| Formula | Symmetry | Case | Theory | Remark | Change in the rigid work of separation per F atom (from the pure crystal's) [eV] | Peak traction (in rigid separation) [GPa] | Relative change in the peak traction (from the pure crystal's) [%] |
|---|---|---|---|---|---|---|---|
| cubic copper | Fm3̄m, cubic | (100) cleavage with F occupying interstitial sites on the fracture plane, F areal density 3.92 nm⁻², i.e. 1 per 4 in-plane primitive cells, uncharged cell, interlayer spacing 1.79 Å at the cut | r²SCAN | not checked against measurements | -2.42 | 14.1 | -40.2 |